Calculated properties

Calculations on monoclinic Ga2NaTe3Tl (space group C2/m, no. 12) with DD-r2SCANH with spin-orbit coupling yield a theoretical bandgap energy of 1.46 eV.
Calculations on cubic AgBa2P (space group Fm-3m, no. 225) with r2SCAN+rVV10 yield a theoretical bandgap energy of 0.51 eV.